Simulation summary

the product complex (PC) for the ligand exchange ReCl5(g) + Al(CH3)3(g) → Re(CH3)Cl4(g) + Al(CH3)2Cl(g) (triplet) was studied in ωB97X-D3(BJ), where its Al–Cl distance (bond formed in the reaction) equals 2.28 Å and its aluminum-chlorine bond order from Mayer analysis for the bond that the reaction forms equals 0.65.